crystal; space group; system; functional; remark; calculated VBM–CBM gap [eV]; experimental value
orthorhombic aluminum niobate; Pnc2; +1.6% uniaxial strain along [100]; HSE; -; 4.7; -
tetragonal NiPtAgTa; I-4m2; -; DFT-LDA; -; 0.0; -
Zn3Se2Te; P3m1; -; r2SCAN0; -; 2.5; -
monoclinic BaAs2Bi; C2/m; -; HSE; -; 0.5; -
trigonal InTlS; P3m1; -; HSE; -; 0.0; -
monoclinic AuLaBaTe3; P21/m; -; r²SCAN; doubtful: this method may have relaxed the cell to another structure than the given one; 0.9; -
trigonal MoZrN2; P312; -; optB88-vdW; -; 0.0; -
Ba2OsInO6; Fm-3m; -; HSE; not the ground state; 2.3; -
Hf2NbC3; P-3m1; -; BLYP; -; 0.0; -
MgO; R3m; -; HSE; -; 5.2; MgO (phase not stated): band gap 7.8 eV (bulk value, approximate)
rhombohedral ZnHg2BeTe4; R3m; +1.2% biaxial strain in the (10-10) plane; HSE; -; 0.7; -
tetragonal Zr4CN; I-4m2; on the lattice of Ti4CN; r²SCAN; -; 0.0; -